DFT results

Crystal  Space group  Case  Theory  Remark  Result
amorphous InGaO_x (In/Ga = 2/1)  -  O atom (bonded to 2 In and 1 Ga at 1.86 to 2.07 Å), defect-free, quenched sample 8  DFT (r2SCAN)  such values missed their lab check; a learned potential made the glass  quadrupole coupling C_Q of ¹⁷O 5.41 MHz; field-gradient asymmetry η 0.46
the reaction SiH3Cl* → SiH3* + Cl* on Ru/Si-terminated CsCl-type RuSi(110) precovered with 14.4 Si per nm²  -  0.97 nm² cell  rev-vdW-DF2  -  Si-Cl distance in the transition state (breaking bond) 2.36 Å; magnitude of the transition state's imaginary frequency (rigid slab) 241 cm-1; net Bader charge on the adsorbate in the transition state -0.28 e; zero-point correction to the forward barrier -0.04 eV
clean Ru(0001)  -  band of the antisymmetric C-H stretch of CH3 bonded to Pt (6 modes per cell) at the reacting site after the step Pt(MeCp)Me3 → C9H15Pt* + H* (Pt(MeCp)Me3 dissociates at a C-H bond of the ring's methyl), 1.0 nm² cell  r2SCAN+rVV10  such values missed their lab check in r2SCAN+rVV10; the product may have lower forms  harmonic wavenumber (intensity-weighted mean) 3122 cm-1; anharmonic wavenumber (Morse estimate) 2992 cm-1; harmonic wavenumber with D in place of H 2315 cm-1
h-BN-like Al0.75Sc0.25N with 6.25% Si and 2.08% compensating vacancies on the cation sublattice, constrained to be planar  -  clamped to the wurtzite phase's (0001) plane at +1% biaxial strain, one quasi-random Al32Sc12Si3N48 cell  r2SCAN+rVV10  -  effective coordination number of N 3.6; mean bond length of N 1.893 Å
bare InP(110)  -  etch step (*P)2(*PH)InCl → the surface without it + InCl(g) (InCl leaving; once the site has reacted with 1 HCl), 1.47 nm² cell  r2SCAN+rVV10  -  zero-point correction to the reaction energy (to the separated products) -0.06 eV
polar Pca2₁ phase of HfO2 with 3.12 cat.% La and 3.12 cat.% V  -  stress-free, one quasi-random Hf30LaVO64 cell  DFT (LDA)  -  mean static permittivity (at fixed strain) 26.1; static permittivity along the long axis a (at fixed strain) 23.7; static permittivity along b (at fixed strain) 28.1; static permittivity along the polar axis c (at fixed strain) 26.4
wurtzite AlN  P63mc  Ni dopant on an Al site (Ni_Al), charge +1, spin 1, about C3v symmetry  hybrid DFT (HSE06)  may be spin-contaminated  net spin on all the Al atoms 0.06 electrons; net spin on all the N atoms 0.29 electrons; net spin on all the Ni atoms 1.65 electrons
amorphous mixed oxide of indium, gallium and zinc in the atomic proportions 1:4:1  -  O atom (neighbours Ga at 1.86 Å (which has 4 O), Ga at 1.96 Å (3 O), In at 2.14 Å (6 O); 2.28 Å from the defect) at an O vacancy (charge 0; the missing O was bonded to 3 Ga; nearest metals Ga at 1.2 Å, Ga at 1.7 Å, Ga at 3.0 Å, Zn at 3.1 Å and Ga at 3.5 Å)  r2SCAN with a full core hole  such values missed their lab check; a learned potential made the glass  shift of the onset of the O K-edge absorption (relative to the same atom without the defect) 0.13 eV; shift of the centroid of the O K-edge absorption (relative to the same atom without the defect) -0.28 eV
Al2MgO4 spinel  -  Ta dopant on an Al site (Ta_Al), with the pure elements as reservoirs  hybrid DFT (HSE06)  a hybrid suits this metal reservoir poorly; not checked against measurements  formation energy with Fermi level in mid gap 2.46 eV; most stable charge with Fermi level in mid gap 2 e; formation energy with Fermi level at valence band top (charge +2) -4.73 eV; formation energy with Fermi level at valence band top (charge +1) -0.61 eV; formation energy with Fermi level at valence band top (charge 0) 4.59 eV; formation energy with Fermi level at valence band top (charge -1) 10.78 eV
amorphous mixed oxide of indium, gallium and zinc in the atomic proportions 1:1:2  -  Ga atom (neighbours O at 1.86, 1.86, 1.86 and 1.97 Å; nearest metal Ga at 2.83 Å; 3.33 Å from the defect) at an O vacancy (charge +2; the missing O was bonded to 1 Ga and 3 Zn; nearest metals Zn at 1.7 Å, Zn at 2.4 Å, Ga at 2.4 Å, Zn at 3.0 Å and Ga at 3.3 Å)  HSE06 ΔSCF on r2SCAN geometries  not checked against measurements; a learned potential made the glass; includes a lasting rearrangement of the glass; without the cell's charged background, about 0.2 eV higher per unit of positive charge  core-level Ga 2p binding-energy shift (relative to its element's mean in the defect-free film) 0.56 eV
C on N's site with added H near the interface of Al2O3 on GaN(0001)  -  4.1 Å into the GaN from interface 1, the Ga face, (0001), of GaN against Al2O3  hybrid DFT (HSE06)  one site in one model; not checked against measurements  passivation reaction energy (negative if exothermic) exchanging atoms with H2 molecules (Fermi level at mid-gap of GaN) -0.24 eV
reaction Al(CH3CH(CH2)CH3)2* + ZrCp2Cl2* → Al(CH3CH(CH2)CH3)2Cl* + ZrCp2Cl* on Al-terminated D023-ZrAl3(110)  -  -  rev-vdW-DF2  this method missed its lab check  activation barrier from the separately adsorbed reactants 0.58 eV
lone B adatom on pristine Ge(100) (asymmetric dimers, p(2×2) periodicity)  -  -  DFT-PBEsol  the same calculation in r2SCAN+rVV10 missed its lab check on barriers; the adatom is metastable, as it's lower once it enters or rearranges the surface; it may sink or react before it hops  hopping diffusion barrier in the second easiest direction 0.612 eV
4H-SiC  -  Al-F pair (Al_Si–F_i), on the hexagonal site of Si, net spin 1 μB at charge -1 and 0 μB at charge -2  DD-r2SCAN  one charge is never the lowest (negative U); the pair isn't bound at some charges  mass-weighted displacement ΔQ between the charge states (-1/-2) 1.92 amu^½ Å; largest displacement of an atom between the charge states (-1/-2) 0.25 Å
an extra Ru atom in amorphous Zn2SiO4  -  Fermi level at mid-gap  DD-PBE0 on r2SCAN geometries  not checked against measurements; a learned potential made the glass  most stable charge state 2 e
NH2 adsorbed on β-Si3N4(10-10) with 4.5 NH2 and 4.5 NH per nm²  -  coverage 0.76 per nm², intact  HSE06-D3//r2SCAN+rVV10  not checked against measurements  adsorption energy (negative if bound) -0.41 eV
substrate-free ultrathin HfO2 film (polar orthorhombic Pmn21 parent phase, (010) orientation, 6 cation layers)  -  indexed on a 3.4 × 5.1 × 3.8 Å cell, with 1 H2O taken up on each face per 26 Å² cell  one-shot HSE06 on r2SCAN+rVV10 orbitals and geometries  the same calculation in r2SCAN+rVV10 missed its lab check  surface energy (mean of both faces, relative to the crystal and free H2O at 0 K) 0.40 J/m²; energy change from the bare film (per H2O taken up, negative if favorable) -0.762 eV
amorphous In-Ga-Zn oxide (In:Ga:Zn = 1:2:1)  -  Zn atom (bonded to 4 O; 2.75 Å from the defect) at an O vacancy holding one H (charge +1; as H on metal; the missing O was bonded to 1 In and 2 Ga; nearest metals Ga at 1.8 Å, In at 2.3 Å, Zn at 2.8 Å, Zn at 2.8 Å and Zn at 3.1 Å)  HSE06 on r2SCAN geometries  such values missed their lab check; a learned potential made the glass  quadrupole coupling C_Q of ⁶⁷Zn 13.1 MHz
ordered AlSb0.125As0.875  F-43m  C dopant on an Al site (C_Al), an ordered alloy, on the 16e site with 3 As + 1 Sb neighbours at a mean 2.49 Å  hybrid DFT (HSE06)  a charge may not be stable; this method missed its lab check  transition level above valence band (0/-1) 1.62 eV; transition level below conduction band (0/-1) 0.04 eV
bare θ-TaN(0001), ending in Ta  -  surface Ta atom (bonded to 3 N, and to 2 O of the adsorbate; level with the adsorbate-free surface's top heavy atom; one of 3 alike) beside reacted RuO4 (split into Ru (on Ta) and 4 × O (on Ta)), coverage 1.12 per nm²  r2SCAN+rVV10  the surface is metastable, as it has a lower form; other products may be lower  shortest bond length Ta-N 2.22 Å; longest bond length Ta-N 2.26 Å; shortest bond length Ta-O (to the adsorbate) 2.06 Å; longest bond length Ta-O (to the adsorbate) 2.08 Å
c-BAs  -  diffusion of interstitial Ni, path: the lowest for long-range travel, charge 0  hybrid DFT (HSE06)  not checked against measurements  migration barrier 1.09 eV; migration volume (positive if pressure raises the barrier) 1.1 Å³; slope of the migration barrier with tensile biaxial strain in the (001) plane -15 meV/%; slope of the migration barrier with tensile strain under uniaxial stress along [110] (minimum over orientations) -8 meV/%; slope of the migration barrier with tensile strain under uniaxial stress along [110] (maximum over orientations) -8 meV/%
reaction Cu(CH3N(CH3)CH2C(CH3)O)(dmap)* → Cu(dmap)* + CH3N(CH3)CH2C(CH3)O* on Al/Cu-terminated θ-CuAl2(101)  -  dmap: 1-dimethylamino-2-propoxide  rev-vdW-DF2  this method missed its lab check; a bond is so stretched that an adsorbate may be little more than its pieces  activation barrier from the adsorbed reactant 0.32 eV
the reaction SiCl3CH3* → CH3* + SiCl3* on Si-terminated Mo5Si3(110)  -  -  optB88-vdW//rev-vdW-DF2  the same calculation in rev-vdW-DF2 missed its lab check; a lower path, on which other bonds change too, may exist; only an estimate, as no saddle converged  activation barrier from the adsorbed reactant 1.36 eV; energy of the transition state relative to the gas-phase reactant 0.83 eV
monoclinic ZrO2  P21/c  La-vacancy pair (La_Zr–V_O), charge -2, spin 1/2, on the O site with 3 Zr at a mean 2.09 Å, about C1 symmetry, nucleus: Zr with 6 O at 2.16 to 2.46 Å, with the most spin  r2SCAN on HSE06 geometries  -  net spin on the atom (in its Voronoi cell) 0.423 electrons
interstitial O near the interfaces of the Hf0.5Zr0.5O2/SiO2 stack on Si(001)  -  1.9 Å into the amorphous Hf0.5Zr0.5O2 from interface 3, the second interface of SiO2 with Hf0.5Zr0.5O2, bonded to 1 Hf + 1 O + 1 Zr at charge 0, bonded to 1 Hf + 1 Zr at charge -2  hybrid DFT (HSE06)  one site in one model  net spin moment (charge state 0) 0.00 μB; length of the O atom's shortest bond, to O (charge state 0) 1.453 Å; intrinsic atomic orbital (IAO) charge of the O atom (charge state 0) -0.40 e
EtSH/Ag(111) (clean surface)  -  coverage 0.87 per nm², intact  r2SCAN+rVV10  -  net Bader charge on the adsorbate 0.08 e; work function change on adsorption -0.68 eV
aqueous Si(OH)3-F + OH⁻ reaction (Si-F bond broken)  -  no further explicit waters, etchant at 1 mol/L, associative path  PBE0-D3(BJ)/SMD//B3LYP-D4  this method missed its lab check; with so few waters the barrier may be far off  Gibbs energy barrier at 25 °C (largest rise from the reactants or any minimum reached first) 59.1 kJ/mol; log10 of the Eyring rate per bond in s⁻¹ (25 °C, 1 mol/L of etchant) 2.4
Ge on Ta's site in amorphous Ta50C25N25  -  mean over sites  DFT (r2SCAN)  a learned potential made the glass  Bader charge of Ge 0.02 e; Bader volume of Ge 16.5 Å³; magnetic moment of Ge 0 μB; distance from Ge to its nearest atom 2.06 Å
Hf  P63/mmc  vanadium diffusion via vacancies, on Hf's site, paired with a vacancy of Hf  PBEsol on r2SCAN geometries  the same calculation in r2SCAN missed its lab check on differences between solutes  activation energy of diffusion with equilibrium vacancies 3.07 eV; activation energy of diffusion at a fixed vacancy concentration 0.71 eV
Mo3Si  Pm-3n  Rh dopant on a Si site (Rh_Si)  optB86b-vdW on r2SCAN geometries  not checked against measurements  solution energy (against bulk Rh and bulk Si) 1.19 eV
hydroxylated bixbyite In2O3(111), with 3.4 bridging OH per nm²  -  surface In atom (bonded to 5 O, and to N of the adsorbate; 1.6 Å below the adsorbate-free surface's top heavy atom) beside the adsorbed product of the step O-H* + ZrCp(NMe2)3 → O-Zr(C5H5)(NMe2)2* + HNMe2, coverage 0.56 per nm²  HSE06 ΔSCF on r2SCAN+rVV10 geometries  its lab check passed, but had no case like this; its calibration, in a metal, may not carry over; the product may have lower forms  core-level In 3d5/2 binding energy (from the vacuum level of the adsorbate-free surface, calibrated to one measured line) 448.47 eV
Ga on Si's site near the interface of SiO2 on the polar faces of Al0.25Ga0.75N  -  5.8 Å into the amorphous SiO2 from interface 2, the N face, (000-1), of Al0.25Ga0.75N against SiO2, at a site bonded to 4 O  HISS  one site in one model; shallow levels aren't counted; includes a wider rearrangement of the stack  stable charge with the Fermi level at the VBM of Al0.25Ga0.75N 2 e; stable charge with the Fermi level at the CBM of Al0.25Ga0.75N -1 e